[r²SCAN+rVV10] rhombohedral Sb₂Te₃, interstitial As (Asᵢ): arsenic Bader net charge at a total defect charge of +3 = 0.20 e